First-principles data

Ag8Ge [I4/mmm, tetragonal], (100) surface plane, 8.6-Å-thick slab
functional: DFT (LDA)
remark: doubtful: it includes the strain energy of another functional's geometry
surface energy γ: 1.27 J m⁻²

ScCrO4 [I41/amd, tetragonal], (110) surface plane, 7.2-Å-thick slab
functional: DFT-PBEsol
work function Φ: 5.18 eV

gallium tantalate [Pbcn, orthorhombic], (010) surface plane, 11.6-Å-thick slab
functional: r2SCAN+D3(BJ)
surface energy γ: 1.47 J m⁻²

TlSbTeO6 [P312, trigonal]
functional: DFT-PBEsol
hole eff. mass (directional harmonic avg.): 0.775 m₀
GH: 25.12 GPa
VRH Young's modulus: 65.78 GPa
elastic stiffness c11: 167.7 GPa
elastic stiffness c12: 85.35 GPa

TiIr8 [I4/mmm, tetragonal], (110) surface plane, 17.2-Å-thick slab
functional: DFT-r2SCAN
work function Φ: 5.26 eV

MgHgI2 [R-3m, rhombohedral], (11-20) surface plane, 8.2-Å-thick slab
functional: optPBE-vdW
remark: doubtful: it includes the strain energy of another functional's geometry
surface energy γ: 0.15 J m⁻²

KNaLaNbO5 [P4/nmm, tetragonal], germanium substitutional on niobium, 1/4 substitution
functional: DFT-r2SCAN
total spin moment per cell: 1 μ_B
largest on-site spin moment: 0.223 μ_B

Nb2VWC3 [R3m, rhombohedral], (11-20) surface plane, 7.7-Å-thick slab
functional: optB88-vdW
calculated bandgap energy: 0.00 eV

Mg2Zn5O7 [R-3m]
functional: AM05
remark: doubtful: it includes the strain energy of another functional's geometry
ΔEf: -1.65 eV per atom

Ca3Ag4Al7 [P-1], neutral Ag vacancy (9-fold site), 28-atom cell, from the pure elements
functional: DFT-PBEsol
E_form: 1.28 eV

SnSi3C2Ge2 [P3m1, trigonal]
functional: DFT-PBEsol
elastic-constant Debye temperature TD: 473.2 K

BiSb3Te6, (010) film, about 8 Å thick (on the ordered crystal's own axes)
functional: TASK
ionization energy: 4.86 eV